Calculated properties

[r2SCAN+rVV10] TiN (100), bare, MoO2Cl2 adsorbed on a full inhibitor layer of pivalic acid (bound by tBuCOOH → C5H9O2* + ½ H2; 3.9 per nm²), less one molecule per cell,, 1.78 nm² cell (remark: it binds more strongly between the inhibitors; the adsorbed precursor is ionized, so this holds only at about one per cell): shortest O–H distance between the molecule and an inhibitor (O in the molecule, H in the inhibitor) = 2.34 angstrom, vertical position of the precursor's Mo atom relative to the topmost non-hydrogen atom of the unperturbed layer, positive above = 1.9 angstrom, net molecular charge in the adsorbed state (Bader partitioning) = -0.49 e
[ωB97M-V//PBE0-D3(BJ)] gas-phase reaction InMe2(iBu) → InHMe2 + Me2C=CH2 (remark: not checked against measurements): single-step enthalpy barrier at 298 K = 133.5 kJ mol⁻¹, Gibbs free energy of activation at 298 K and 1 bar (one step) = 140 kJ mol⁻¹, Gibbs free energy of activation at 500 K and 1 bar (one step) = 143 kJ mol⁻¹, Gibbs free energy of activation at 700 K and 1 bar (one step) = 145 kJ mol⁻¹